Relaxed structures from a DFT study of an ordered monolayer of the silanetriol C6H8O3Si (O-H* + R-Si(OH)3 → O-Si(OH)2R* + H2O, R = phenyl) on hydroxylated wurtzite ZnO(0001), with 5.6 bridging OH per nm²; 3.7 molecules per nm², 2 per cell

They can include metastable forms, forms that only their symmetry keeps from distorting, and reference structures, such as a clean host or a free molecule. Many lattices were held, and may come from another functional. Learned potentials proposed many of the starting structures, and made any amorphous part.

A slab (12 C, 18 H, 31 O, 2 Si and 24 Zn atoms), relaxed in rev-vdW-DF2 with the first 27 atoms held:
87
Lattice="-5.587 6.4513 0 -5.587 -3.2257 0 0 0 36" pbc="T T F"
H -4.724 -1.65 1
H -4.724 1.576 1
H -4.724 4.802 1
O -4.727 -1.648 1.964
O -7.502 -0.028 1.997
O -1.915 -0.028 1.997
O -4.727 1.577 1.964
O -7.502 3.197 1.997
O -4.727 4.803 1.964
Zn -6.699 -1.641 2.592
Zn -3.689 -0.035 2.625
Zn -6.699 1.585 2.592
Zn -9.275 3.19 2.625
Zn -3.689 3.19 2.625
Zn -6.699 4.81 2.592
O -6.568 -1.639 4.586
O -3.836 -0.047 4.559
O -6.568 1.587 4.586
O -9.422 3.179 4.559
O -3.836 3.179 4.559
O -6.568 4.812 4.586
Zn -7.536 -0.026 5.166
Zn -1.949 -0.026 5.166
Zn -7.536 3.2 5.166
Zn -4.723 -1.661 5.272
Zn -4.723 1.565 5.272
Zn -4.723 4.791 5.272
O -4.723 -1.612 7.235
O -7.557 -0.062 7.174
O -1.947 -0.031 7.2
O -4.729 1.575 7.247
O -7.543 3.191 7.174
O -4.749 4.795 7.233
Zn -6.628 1.558 7.82
Zn -6.593 -1.647 7.89
Zn -9.402 3.198 7.867
Zn -3.805 3.198 7.913
Zn -6.622 4.799 7.887
Zn -3.782 -0.022 7.955
O -6.649 1.501 9.799
O -9.454 3.196 9.816
O -6.537 -1.647 9.885
O -3.831 3.215 9.909
O -6.615 4.757 9.895
O -3.78 0.025 9.962
Zn -7.546 -0.091 10.514
Zn -4.813 1.604 10.518
Zn -7.58 3.138 10.456
Zn -4.702 -1.635 10.648
Zn -1.905 -0.054 10.589
Zn -4.749 4.819 10.584
O -7.822 2.597 12.324
O -5.315 2.123 12.385
O -4.046 -1.771 12.497
O -1.375 0.155 12.47
O -7.841 -0.586 12.557
H -6.312 2.257 12.557
O -4.801 5.339 12.571
H -5.733 5.797 12.657
H -8.2 0.21 13.006
H -4.859 1.511 13.042
Si -9.159 3.206 13.034
H -3.854 -0.424 13.198
Si -2.206 1.151 13.428
O -3.73 0.529 13.599
H -5.897 -0.017 14.556
H -6.806 3.753 14.664
C -8.876 3.133 14.877
C -1.589 1.552 15.132
C -6.286 -0.615 15.382
C -7.592 3.449 15.365
H -5.274 5.7 15.453
C -9.855 2.727 15.8
H -2.758 -0.028 16.055
C -2.06 0.797 16.224
C -5.877 -0.314 16.682
C -7.298 3.363 16.726
H -5.189 0.518 16.855
H -6.291 3.602 17.081
C -9.563 2.638 17.163
C -1.646 1.093 17.524
C -8.284 2.954 17.627
C -6.35 -1.074 17.754
H -10.34 2.325 17.865
H -2.017 0.494 18.36
H -8.054 2.874 18.693
H -6.031 -0.839 18.772

A slab (12 C, 18 H, 31 O, 2 Si and 24 Zn atoms), relaxed in rev-vdW-DF2 with the first 27 atoms held:
87
Lattice="5.587 0 0 0 9.677 0 0 0 36" pbc="T T F"
H 0.863 1.576 1
H 0.863 4.802 1
H 0.863 8.027 1
O 0.86 1.577 1.964
O 3.672 3.197 1.997
O 0.86 4.803 1.964
O 3.672 6.423 1.997
O 0.86 8.029 1.964
O 3.672 9.649 1.997
Zn 4.475 1.585 2.592
Zn 1.899 3.19 2.625
Zn 4.475 4.81 2.592
Zn 1.899 6.416 2.625
Zn 4.475 8.036 2.592
Zn 1.899 9.642 2.625
O 4.606 1.587 4.586
O 1.752 3.179 4.559
O 4.606 4.812 4.586
O 1.752 6.405 4.559
O 4.606 8.038 4.586
O 1.752 9.63 4.559
Zn 3.638 3.2 5.166
Zn 3.638 6.425 5.166
Zn 3.638 9.651 5.166
Zn 0.864 1.565 5.272
Zn 0.864 4.791 5.272
Zn 0.864 8.016 5.272
O 0.849 1.574 7.237
O 3.646 3.193 7.171
O 0.866 4.836 7.239
O 3.645 6.411 7.177
O 3.635 9.609 7.184
O 0.866 8.037 7.252
Zn 4.542 1.56 7.84
Zn 1.791 3.203 7.857
Zn 4.57 4.807 7.881
Zn 1.823 6.435 7.934
Zn 4.574 8.004 7.899
Zn 1.801 9.652 7.924
O 4.502 1.529 9.829
O 1.746 3.221 9.826
O 1.776 0.044 9.923
O 4.598 4.774 9.863
O 1.842 6.478 9.929
O 4.615 7.96 9.894
Zn 0.774 1.645 10.468
Zn 3.605 3.174 10.483
Zn 0.862 4.876 10.499
Zn 0.884 8.069 10.542
Zn 3.667 9.591 10.588
Zn 3.708 6.403 10.732
O 0.197 2.166 12.387
O 3.721 9.03 12.449
O 3.411 3.052 12.47
O 1.233 4.619 12.495
O 3.615 5.808 12.542
H 4.795 2.393 12.581
H 0.764 3.742 12.631
O 1.049 8.479 12.581
H 0.121 8.656 12.892
H 0.702 1.634 13.089
Si 2.852 4.502 13.072
H 2.627 1.72 13.339
Si 2.43 9.105 13.408
O 2.007 1.02 13.708
H 4.48 7.26 14.511
C 2.718 4.25 14.917
H 4.591 3.157 15.065
H 0.809 5.254 15.134
C 2.666 8.307 15.064
C 3.804 7.525 15.33
C 3.704 3.515 15.6
C 1.594 4.683 15.642
H 0.897 9.21 15.952
C 1.784 8.591 16.124
C 4.062 7.06 16.62
H 4.959 6.467 16.811
C 3.575 3.216 16.956
C 1.46 4.384 16.999
C 2.029 8.104 17.408
H 4.351 2.635 17.461
H 0.574 4.717 17.546
C 2.447 3.649 17.657
C 3.176 7.346 17.658
H 1.326 8.325 18.215
H 2.335 3.407 18.718
H 3.375 6.969 18.665

A slab (12 C, 18 H, 31 O, 2 Si and 24 Zn atoms), relaxed in rev-vdW-DF2 with the first 27 atoms held:
87
Lattice="5.587 0 0 0 9.677 0 0 0 36" pbc="T T F"
H 0.863 1.576 1
H 0.863 4.802 1
H 0.863 8.027 1
O 0.86 1.577 1.964
O 3.672 3.197 1.997
O 0.86 4.803 1.964
O 3.672 6.423 1.997
O 0.86 8.029 1.964
O 3.672 9.649 1.997
Zn 4.475 1.585 2.592
Zn 1.899 3.19 2.625
Zn 4.475 4.81 2.592
Zn 1.899 6.416 2.625
Zn 4.475 8.036 2.592
Zn 1.899 9.642 2.625
O 4.606 1.587 4.586
O 1.752 3.179 4.559
O 4.606 4.812 4.586
O 1.752 6.405 4.559
O 4.606 8.038 4.586
O 1.752 9.63 4.559
Zn 3.638 3.2 5.166
Zn 3.638 6.425 5.166
Zn 3.638 9.651 5.166
Zn 0.864 1.565 5.272
Zn 0.864 4.791 5.272
Zn 0.864 8.016 5.272
O 3.641 3.174 7.164
O 0.87 4.821 7.245
O 3.588 6.39 7.164
O 0.879 8.047 7.246
O 3.627 9.658 7.181
O 0.872 1.563 7.251
Zn 4.562 4.794 7.834
Zn 4.553 8.007 7.756
Zn 4.577 1.583 7.876
Zn 1.802 3.194 7.902
Zn 1.77 6.434 7.974
Zn 1.808 9.646 7.972
O 4.529 7.924 9.707
O 4.578 4.777 9.798
O 4.609 1.57 9.872
O 1.801 3.197 9.87
O 1.712 6.504 10.003
O 1.844 9.637 10.006
Zn 3.625 6.364 10.462
Zn 3.753 9.573 10.485
Zn 0.86 1.586 10.607
Zn 3.653 3.179 10.553
Zn 0.85 4.8 10.567
Zn 0.701 8.112 10.608
O 5.105 9.132 11.993
O 3.958 6.047 12.438
O 3.847 3.397 12.488
O 0.669 4.603 12.495
O 1.087 1.995 12.564
H 1.102 3.013 12.643
H 1.925 1.617 12.962
Si 4.723 4.657 13.039
H 3.678 6.826 13.025
H 3.823 2.077 13.106
O 3.519 1.13 13.437
Si 4.431 9.448 13.446
O 3.308 8.204 13.656
H 2.654 8.269 14.385
C 4.768 4.743 14.909
H 0.086 7.193 14.923
C 0.055 9.367 14.862
H 1.189 3.939 14.99
H 0.239 1.825 15.122
H 2.8 5.598 15.202
C 0.491 8.118 15.342
C 0.583 0.846 15.458
C 0.337 4.297 15.576
C 3.708 5.232 15.691
C 1.438 8.035 16.367
C 1.553 0.767 16.459
H 1.739 7.055 16.738
H 1.98 1.682 16.879
C 1.989 9.198 16.914
C 0.423 4.311 16.97
C 3.802 5.276 17.084
H 1.325 3.944 17.463
C 4.948 4.805 17.728
H 2.979 5.675 17.681
H 2.754 9.129 17.691
H 5.015 4.832 18.818

A slab (6 H, 27 O and 24 Zn atoms), relaxed in rev-vdW-DF2 with the first 27 atoms held:
57
Lattice="-5.587 6.4513 0 -5.587 -3.2257 0 0 0 36" pbc="T T F"
H -4.724 -1.65 1
H -4.724 1.576 1
H -4.724 4.802 1
O -4.727 -1.648 1.964
O -7.502 -0.028 1.997
O -1.915 -0.028 1.997
O -4.727 1.577 1.964
O -7.502 3.197 1.997
O -4.727 4.803 1.964
Zn -6.699 -1.641 2.592
Zn -3.689 -0.035 2.625
Zn -6.699 1.585 2.592
Zn -9.275 3.19 2.625
Zn -3.689 3.19 2.625
Zn -6.699 4.81 2.592
O -6.568 -1.639 4.586
O -3.836 -0.047 4.559
O -6.568 1.587 4.586
O -9.422 3.179 4.559
O -3.836 3.179 4.559
O -6.568 4.812 4.586
Zn -7.536 -0.026 5.166
Zn -1.949 -0.026 5.166
Zn -7.536 3.2 5.166
Zn -4.723 -1.661 5.272
Zn -4.723 1.565 5.272
Zn -4.723 4.791 5.272
O -7.522 -0.018 7.132
O -1.974 -0.039 7.237
O -4.656 1.547 7.226
O -7.583 3.188 7.164
O -4.792 4.805 7.228
O -4.728 -1.634 7.287
Zn -6.567 1.594 7.752
Zn -3.781 3.217 7.845
Zn -6.637 -1.623 7.854
Zn -9.412 3.154 7.934
Zn -6.652 4.771 7.916
Zn -3.797 -0.041 8.041
O -6.412 1.608 9.678
O -3.711 3.294 9.767
O -6.682 -1.532 9.858
O -9.462 3.101 9.918
O -6.738 4.694 9.915
O -3.808 -0.048 10.188
Zn -4.831 -1.751 10.539
Zn -7.489 0.162 10.489
Zn -7.574 2.992 10.514
Zn -1.845 -0.021 10.562
Zn -4.665 1.754 10.562
Zn -4.873 4.704 10.716
O -0.221 0.092 11.871
O -7.659 1.547 11.993
O -4.948 3.106 12.049
H -8.438 1.408 12.567
H -5.728 2.911 12.605
H -0.306 0.161 12.84
